{"compound": "gaseous SnOCl2⁻", "system": "doublet, anion of: dichlorooxotin", "method": "ωB97X-D3(BJ)", "ZPE [eV]": 0.097}
{"compound": "the gas-phase reaction RuCp(SiH3)(CO)2 → RuCp(SiH3)(CO) + CO", "method": "a collision-limit estimate on r2SCAN-D4//PBE0-D3(BJ)", "remark": "not checked against measurements", "log10 k∞ (s⁻¹), upper bound, 200 °C": -5.1, "log10 k∞ (s⁻¹), upper bound, 300 °C": -1.0, "log10 k∞ (s⁻¹), upper bound, 400 °C": 1.8}